Computed values

Formula  Symmetry  Case  Functional  Calculated bandgap energy [eV]
Pb2CdSn3Se6  C2/m  -  r2SCAN0  1.48
In₇P₂As₃Sb₂  R3m, rhombohedral  -1.5% uniaxial strain parallel to [1-100]  PBE0+SOC  0.24
BaYS₂F  P4/mmm, tetragonal  -  HSE  2.88
SrMgSSe  R3m, rhombohedral  -  HSE  3.40
RbZnP  P-6m2, hexagonal  -  GGA-PBEsol  0.70
Ti₂ZrMo₂  R-3m, rhombohedral  -  HSE  0.00
Lu₂Zr₂S₇  Fd-3m, cubic  -  HSE  1.31
CuPtNiAl₃  P4mm, tetragonal  -  M06-SX  0.00
InGa₂Si  Pmmm, orthorhombic  constrained to the InGa₂Al lattice  GGA-PBEsol  0.00
SrH₂PbO₂BrCl  Cm, monoclinic  -  DD-r2SCANH  5.64
BiSbSeTe₂  P2/m, monoclinic  -0.75% uniaxial strain parallel to [010]  r2SCAN+rVV10  0.34
NbTaS₃Te  P3m1, trigonal  constrained to the NbVS₃Te lattice  AM05+SOC  0.00
Na₄Hg₄Te₃Se  Cm, monoclinic  -  HSE  1.68
PrAuSn  P6₃mc, hexagonal  -  HSEsol  0.00
FrLuS₂  P6₃/mmc, hexagonal  -  HSE  3.01
Sr₂PtGe  Amm2, orthorhombic  -  HSE  0.00